Computed values

The (100) surface of MgAg2GeTe4 (I-42m) (9.5 Å film) was studied in PBEsol, where its specific surface energy equals 0.55 J/m^2.